{"formula": "LuInOSe2", "sg": "P4/nmm, tetragonal", "xc": "hybrid DFT (HSE06)", "average electron effective mass [m0]": 0.18}